Computed values

Calculations on Cs4H2BrF in Imma with r²SCAN+rVV10 shifted to the HSE06 gap yield a threshold energy for direct absorption of 1 per micrometer of 4.19 eV, a computed absorption onset relative to the band gap of 0.11 eV, a threshold energy for direct absorption of 10 per micrometer of 4.47 eV, a direct absorption coefficient at 589 nm of 0.00 per μm and an ideal solar cell efficiency for a 0.5 μm thick absorber with direct absorption only of 0.0 %. Calculations on rhombohedral Rb$_{3}$Tl$_{3}$CaCl$_{8}$ in R$\bar{3}$m with r²SCAN+rVV10 shifted to the HSE06 gap yield a threshold energy for direct absorption of 1 per micrometer of 5.07 eV, a computed absorption onset relative to the band gap of 0.27 eV, a threshold energy for direct absorption of 10 per micrometer of 5.39 eV, a direct absorption coefficient at 589 nm of 0.00 per μm and an ideal solar cell efficiency for a 0.5 μm thick absorber with direct absorption only of 0.0 %. With r²SCAN shifted to the HSE06 gap, we obtain for monoclinic K$_{2}$CdPt$_{2}$O$_{6}$ in C2/m a threshold energy for direct absorption of 1 per micrometer of 3.41 eV, a computed absorption onset relative to the band gap of 0.23 eV, a threshold energy for direct absorption of 10 per micrometer of 3.54 eV, a direct absorption coefficient at 589 nm of 0.00 per μm and an ideal solar cell efficiency for a 0.5 μm thick absorber with direct absorption only of 1.5 %. With r²SCAN+rVV10 shifted to the HSE06 gap, we obtain for monoclinic C$_{5}$H$_{3}$N$_{3}$O$_{2}$ in P2$_{1}$/c a threshold energy for direct absorption of 1 per micrometer of 4.11 eV, a computed absorption onset relative to the band gap of 0.00 eV, a threshold energy for direct absorption of 10 per micrometer of 4.48 eV, a direct absorption coefficient at 589 nm of 0.00 per μm and an ideal solar cell efficiency for a 0.5 μm thick absorber with direct absorption only of 0.0 %. With r²SCAN+U shifted to the HSE06 gap, we obtain for orthorhombic MnInCrO$_{4}$ in Imma a threshold energy for direct absorption of 1 per micrometer of 3.69 eV, a computed absorption onset relative to the band gap of 0.27 eV, a threshold energy for direct absorption of 10 per micrometer of 4.27 eV, a direct absorption coefficient at 589 nm of 0.00 per μm and an ideal solar cell efficiency for a 0.5 μm thick absorber with direct absorption only of 0.7 %. Calculations on orthorhombic lanthanum metaphosphate (LaP$_{3}$O$_{9}$) in C222$_{1}$ with r²SCAN shifted to the HSE06 gap yield a threshold energy for direct absorption of 1 per micrometer of 7.70 eV, a computed absorption onset relative to the band gap of 0.19 eV, a threshold energy for direct absorption of 10 per micrometer of 8.22 eV, a direct absorption coefficient at 589 nm of 0.00 per μm and an ideal solar cell efficiency for a 0.5 μm thick absorber with direct absorption only of 0.0 %. With r²SCAN+rVV10 shifted to the HSE06 gap, we obtain for tetragonal CsRbOsO$_{4}$ in I$\bar{4}$ a threshold energy for direct absorption of 1 per micrometer of 3.06 eV, a computed absorption onset relative to the band gap of 0.18 eV, a threshold energy for direct absorption of 10 per micrometer of 3.21 eV, a direct absorption coefficient at 589 nm of 0.00 per μm and an ideal solar cell efficiency for a 0.5 μm thick absorber with direct absorption only of 2.9 %. With r²SCAN shifted to the HSE06 gap, we obtain for trigonal rubidium aluminum molybdate (RbAlMo$_{2}$O$_{8}$) in P$\bar{3}$m1 a threshold energy for direct absorption of 1 per micrometer of 5.56 eV, a computed absorption onset relative to the band gap of 0.13 eV, a threshold energy for direct absorption of 10 per micrometer of 5.69 eV, a direct absorption coefficient at 589 nm of 0.00 per μm and an ideal solar cell efficiency for a 0.5 μm thick absorber with direct absorption only of 0.0 %.